{"formula": "amorphous In-Ga-Zn oxide (In:Ga:Zn = 4:2:3)", "case": "O atom (bonded to 3 In and 1 Zn; 3.24 Å from the defect) at interstitial H (charge -1; as H on metal; nearest metals In at 1.9 Å, In at 1.9 Å, Ga at 2.8 Å, Ga at 2.9 Å and In at 3.2 Å)", "xc": "DFT (r2SCAN)", "remark": "such values missed their lab check; a learned potential made the glass; usually not the lowest form at this charge", "quadrupole coupling C_Q of ¹⁷O [MHz]": 4.22, "field-gradient asymmetry η": 0.51}
{"formula": "amorphous HfO2 with 6.7 F per nm²", "case": "reaction HfBr* + F* + SiBr4(g) → HfBr2* + SiFBr3(g) at a top Hf atom (originally bonded to 5 F and 1 O), 1.19 nm² cell", "xc": "ωB97M-V//r2SCAN+rVV10", "remark": "not checked against measurements; a state may be metastable; one patch of a glass that a learned potential made; the surface is metastable, as it has a lower form", "reaction energy of the ligand's uptake [eV]": -0.31}
{"formula": "Al(CH3)F2* on Ru(0001)", "xc": "r2SCAN+rVV10//rev-vdW-DF2", "remark": "the same calculation in rev-vdW-DF2 missed its lab check on binding energies; some starts fell apart, so it may be short-lived", "harmonic free energy of adsorption at 10 Pa (200 °C) [eV]": -0.54, "harmonic free energy of adsorption at 10 Pa (300 °C) [eV]": -0.28, "harmonic free energy of adsorption at 10 Pa (400 °C) [eV]": -0.02}
{"formula": "orthorhombic ZrSi2 (zirconium disilicide)", "sg": "Cmcm, no. 63", "case": "(0 2 1) facet, outer planes as cut: Si/Si/Zr/Zr at depths of 0.0/0.4/1.0/1.3 Å, axes: 3.7 × 14.8 × 3.7 Å", "xc": "RPBE//rev-vdW-DF2", "remark": "not checked against measurements", "work function [eV]": 4.65, "experimental value": "ZrSi2 (Cmcm): work function = 3.9 eV"}
{"formula": "gas-phase reaction Ru(CO)4(NCMe) → Ru(CO)4 + MeCN", "case": "NCMe: acetonitrile", "xc": "CCSD(T)//PBE0-D3(BJ)", "bond dissociation enthalpy at 298 K [kJ/mol]": 80.2}
{"formula": "reaction SiC* → C* + Si* on Si-terminated tetragonal MoSi2(112)", "xc": "rev-vdW-DF2", "remark": "this method missed its lab check; the surface itself rearranges", "activation barrier from the adsorbed reactant [eV]": 1.10}
{"formula": "a-In-Ga-O (cation ratio In:Ga = 1:1)", "case": "O atom (bonded to 1 In and 2 Ga; to 2 In and 2 Ga without the defect; 2.55 Å from the defect) at an O vacancy holding one H (charge -1; as H on metal; the missing O was bonded to 1 In and 2 Ga; nearest metals In at 1.5 Å, Ga at 1.7 Å, Ga at 2.7 Å, Ga at 3.5 Å and In at 3.7 Å)", "xc": "LAK on r2SCAN geometries", "remark": "such values missed their lab check; a learned potential made the glass; metals trap two of the electrons, and in HSE06 such forms are almost never as stable as charge +1; the sign means little, as η is near 1", "quadrupole coupling C_Q of ¹⁷O [MHz]": -3.89}
{"formula": "H2O adsorbed on the Rh(111) surface precovered with 9.9 × 10^14 CO/cm²", "case": "1.01 nm² cell", "xc": "RPBE//rev-vdW-DF2", "remark": "the same calculation in rev-vdW-DF2 missed its lab check on clean surfaces", "adsorption energy (negative if bound) [eV]": 0.03, "change in adsorption energy from the clean surface (positive if weaker) [eV]": 0.10}
{"formula": "gaseous RuH2F2⁺", "case": "quartet, rearranged, cation of: difluorodihydridoruthenium", "xc": "ωB97X-D3(BJ)", "lowest Hirshfeld spin population on one H atom": -0.01, "highest Hirshfeld spin population on one H atom": 0.00, "lowest Hirshfeld spin population on one F atom": 0.04, "highest Hirshfeld spin population on one F atom": 0.30}
{"formula": "orthorhombic Co3B (tricobalt boride)", "sg": "Pnma, no. 62", "xc": "rev-vdW-DF2", "remark": "not checked against measurements", "harmonic enthalpy of formation at 298 K [eV/atom]": -0.189}
{"formula": "amorphous InGaZnO4 (cooled at 270 K/ps)", "case": "Ga atom (bonded to 4 O; 3.50 Å from the defect) at interstitial H (charge -1; as a hydroxyl; nearest metals Zn at 2.6 Å, Zn at 2.7 Å, Zn at 2.8 Å, In at 2.9 Å and In at 3.3 Å)", "xc": "DFT (r2SCAN)", "remark": "not checked against measurements; a learned potential made the glass; metals trap two of the electrons, and in HSE06 such forms are almost never as stable as charge +1; includes a lasting rearrangement of the glass; without the cell's charged background, about 0.2 eV higher per unit of positive charge; with the core hole its sign may differ", "initial-state Ga 1s binding-energy shift (relative to its element's mean in the defect-free film) [eV]": 0.32, "initial-state Ga 1s binding-energy shift (relative to the same atom without the defect) [eV]": -0.05}
{"formula": "clean (001) face of TiSi2 in the C54 structure", "case": "C atom (bonded to H, N and C, and to Si of the surface) of intact adsorbed pyrrole, coverage 0.64 per nm²", "xc": "RPBE ΔSCF on r2SCAN+rVV10 geometries", "remark": "its lab check passed, but had no case like this; the thin slab distorts; the surface is metastable, as it has a lower form", "core-level C 1s binding energy (from the Fermi level, calibrated to one measured line) [eV]": 285.18}
{"formula": "GaMe3 adsorbed on fluorinated anatase TiO2(101), with 5.2 terminal F and 5.2 bridging F per nm²", "case": "coverage 0.86 per nm², intact", "xc": "HSE06-D3//r2SCAN+rVV10", "remark": "not checked against measurements; the program warned about an electronic state; the gap nearly closes, so it's sensitive to the cell and method", "adsorption energy (negative if bound) [eV]": -0.44}
{"formula": "oxidative attack of aqueous HO2⁻ on the In–As bond of the In(OH)2(H2O)–AsH2 cluster model of InAs", "case": "3 further explicit waters, etchant at 1 mol/L, an alternative to the lowest path found, multistep oxidation", "xc": "ωB97M-V/SMD//B3LYP-D4", "remark": "this method missed its lab check; probably too high, as this functional overestimates saddles with a long O-O bond; the metal has fewer neighbors than in many solids, so may react far more easily than its film; the metal may hold too few waters; ωB97M-V's barriers on metals are below measured ones", "Gibbs energy barrier at 25 °C (largest rise from the reactants or any minimum reached first) [kJ/mol]": 117.9}
{"formula": "one bismuth atom on an unsupported 1H-MoS2 monolayer with two neighbouring columns of sulfur removed", "xc": "HSE06+rVV10 on r2SCAN+rVV10 geometries", "remark": "not checked against measurements", "barrier to pass through the sheet from where it lands [eV]": 2.83}
{"formula": "Si (elemental silicon)", "case": "substitutional Fe dopant, with the pure elements as reservoirs", "xc": "rev-vdW-DF2 with HSE06 band edges", "remark": "not checked against measurements", "formation energy with Fermi level in mid gap [eV]": 2.26, "most stable charge with Fermi level in mid gap [e]": -1}
{"formula": "neutral O atom interacting with a neutral Ir atom in vacuum", "case": "lowest electronic state found, head-on collision, by centre-of-mass energy", "xc": "scalar-relativistic PBE0", "remark": "not checked against measurements", "distance of closest approach (at 300 eV) [Å]": 0.683, "distance of closest approach (at 1000 eV) [Å]": 0.4858, "distance of closest approach (at 3000 eV) [Å]": 0.3297}
{"formula": "neighbouring pair of Se vacancies in one Se sublayer of free-standing monolayer 1T-SnSe2", "xc": "hybrid DFT (HSE06)", "remark": "depends on the cell's size; not checked against measurements", "binding energy (positive if they attract) (between neutral defects) [eV]": 0.45}
{"formula": "Al(Me-amd)I adsorbed on Al/Ni-terminated NiAl(110)", "case": "Me-amd: N,N'-dimethylacetamidinate", "xc": "optB88-vdW//rev-vdW-DF2", "remark": "the same calculation in rev-vdW-DF2 missed its lab check", "formation energy (against Al(s), CH4(g), NH3(g), HI(g) and H2(g)) [eV]": 0.37}
{"formula": "fluorinated (111) facet of bixbyite In2O3 carrying 3.4 F per square nanometre", "case": "ligand transfer F* + AlCl(CH3)2 → CH3* + AlFCl(CH3), which hands CH3 to a top In atom (originally bonded to 3 O and 3 F), 1.78 nm² cell", "xc": "HSE06-D3(BJ)//r2SCAN+rVV10", "remark": "not checked against measurements", "adsorption energy before reaction (negative if bound) [eV]": -2.46, "reaction energy (from the separated reactants to the separated products) [eV]": -0.03, "reaction energy (from the separated reactants to the adsorbed products, before desorption) [eV]": -3.14, "desorption energy of the gaseous product [eV]": 3.11}
{"formula": "gaseous Mo(C6H6)2", "case": "name: bis(benzene)molybdenum", "xc": "ωB97X-D3(BJ)", "Mo-C distance (center to ligand) [Å]": 2.262, "C6H6-Mo-C6H6 angle [degrees]": 180}
{"formula": "bare, unpassivated (110) RuAl", "case": "Al atom (in AlCl2; bonded to 2 Cl, and to 2 Ru of the surface) of reacted AlCl3 (split into AlCl2 (on Ru) and Cl (on Al and Ru)), coverage 1.00 per nm²", "xc": "PBEsol ΔSCF on r2SCAN+rVV10 geometries", "remark": "its lab check passed, but had no case like this; its calibration, in a metal, may not carry over; other products may be lower", "core-level Al 2p3/2 binding energy (from the Fermi level, calibrated to one measured line) [eV]": 73.29}
{"formula": "In in place of one Co atom 1.9 Å below the ferromagnetic Co(0001) surface", "xc": "BEEF-vdW on rescaled rev-vdW-DF2 geometries", "remark": "the same calculation in rev-vdW-DF2 missed its lab check on pure metals", "substitution energy (In taken from gaseous InH3 minus 3/2 H2, Co returned to ferromagnetic solid Co) [eV]": -0.63, "segregation energy (from the like site 4.0 Å deep, negative if this site is favored) [eV]": 0.16}
{"formula": "alpha-aluminum trifluoride", "sg": "R-3c, no. 167", "case": "As-for-F substitution", "xc": "r2SCAN with HSE06 band edges", "remark": "such peaks were too low in GaN", "emission peak if radiative (hole capture at charge 0) [eV]": 3.97}